PET-OMat-S (machine-learned potential) predicts that a (11-20) slab of O3-NaRuO2 (4.7 Å thick) has a surface energy of 1.14 J/m2.
DFT (LDA) predicts that the (11-20) surface of InF3 [R-3c] (8.1 Å film) has an electron affinity of 6.92 eV.
DFT (r2SCAN) gives SiGe [P21] a lattice constant a of 11.10 Å, a lattice constant b of 5.550 Å and a lattice constant c of 11.10 Å.
HSE06@PBE predicts that a (10-10) surface slab of ZnS (≈10 Å thick, S → Te substitution at the outermost S sites) has a theoretical smallest direct gap of 1.609 eV.
PET-MAD-S 1.6+D3(BJ) (machine-learned potential) predicts that W3S5Te [Cm] has a formation energy of -0.85 eV/atom.
DFT-PBEsol gives a neutral Sc-on-Ga antisite defect (Sc_Ga) in ScInGa2O6 [No. 164] (30-atom supercell) a theoretical widest gap near the Fermi level of 2.477 eV and a theoretical gap between filled and empty levels of 2.477 eV.
RPBE predicts that a (100) slab of Nb2VN3 [No. 31] (4.4 Å thick) (remark: doubtful: it includes the strain energy of another functional's geometry) has a surface energy of 2.60 J/m2.
AM05 predicts that Ti3SeS2 [No. 187] has a density of states within about 0.4 eV of the Fermi level of 0.372 states/eV per atom.
DFT (r2SCAN) predicts that the (100) surface of CoNiSi [Pmn21] (5.5 Å film) has a work function of 4.92 eV.
DFT (LDA) gives 9R Li [R-3m] a density of states within about 0.4 eV of the Fermi level of 0.460 states/eV per atom.
DFT-PBEsol predicts that the (0001) surface of Mn3Pt [P63/mmc] (4.0 Å film) (remark: doubtful) has a surface energy of 2.83 J/m2.
DFT-PBE predicts that a sheet of W2MoS4Se2 [Cm] (2 layers) (remark: doubtful) has an ionization energy of 5.08 eV.
PET-OMat-S (machine-learned potential) gives a Ta-for-Hf substitution (Ta_Hf) in HfCoSi [No. 216] (1 of 8 replaced) a substitution energy of -0.16 eV.
PW91 predicts that ordered BeTe0.5Se0.5 [No. 115] (remark: doubtful: it includes the strain energy of another functional's geometry) has an energy of mixing from BeTe and BeSe in the F-43m structure of 38.63 meV/atom.
PBE+U predicts that a (001) slab of NiWO4 [No. 13] (9.8 Å thick) has a largest spin moment on one atom of 1.726 μB.
Stillinger-Weber (force field) predicts that a (11-20) slab of hexagonal GaN (11.1 Å thick) has a surface energy of 2.42 J/m2.
PBE+D3 predicts that a (100) slab of BeCdSn2P4 [No. 82] (11.3 Å thick) has an ionization energy of 4.77 eV.
MACE-MPA-0 (machine-learned potential) predicts that a neutral vacant N site (Va_N) (next to 6 Ti) in Zr2Ti2CN3 [No. 160] (32-site supercell, all Δμ = 0 relative to the elemental phases) has a formation energy of 2.72 eV.
PBE+D3(BJ) gives an isolated sheet of WSTe [No. 160] (layer number N = 1) a formation energy of -0.33 eV/atom.
SevenNet-l3i5+D3(BJ) (machine-learned potential) predicts that ordered Ba0.75Sr0.25SnO2 [No. 1] has a formation energy of -2.10 eV/atom.
optB88-vdW predicts that the (001) surface of rock-salt TaC [Fm-3m] (9.0 Å film) has a density of states within about 0.2 eV of the Fermi level of 0.318 states/eV per atom.
DFT (r2SCAN) predicts that a (100) slab of chalcostibite CuSbS2 [No. 62] (6.0 Å thick) has a mean distance to the nearest neighbour of 2.361 Å, a distance between the film's outermost nuclei of 4.477 Å and a shortest distance between two atoms of 2.191 Å.
DFT-PBE gives the (110) surface of HfTiSi4 [F222] (4.3 Å film) (remark: doubtful) a work function of 3.69 eV.
DFT-PBEsol predicts that a (100) slab of ZrTiN [No. 31] (6.4 Å thick) has a work function of 2.59 eV.